CaRu$_2$Zr$_2$ [I4/mmm] by r2SCAN-L -> density of states N(E) averaged over approximately E$_F$ ± 0.2 eV 0.630 states/eV per atom
Nb$_5$S$_6$Ta [P-31m] by PBEsol -> minimum optical phonon frequency ω$_{min}$ at the Γ point (imaginary modes negative) 113.2 cm-1
anatase TiO2 [I41/amd], +3% shear strain between [100] and [001] by r2SCAN -> average nearest-neighbor distance 1.931 Å, shortest Ti nearest-neighbour distance 1.929 Å, longest Ti–X distance (X = first-shell neighbor) 1.988 Å
Br$_4$GeK$_2$ [C2/m], (001) biaxial strain, ε = +0.5% by HSE06 -> computed lowest direct bandgap 3.367 eV